Calculated properties

With vdW-DF3-opt1, we obtain for Y4InS3 in I4/mmm a mean atomic volume of 22.7 Å³/atom.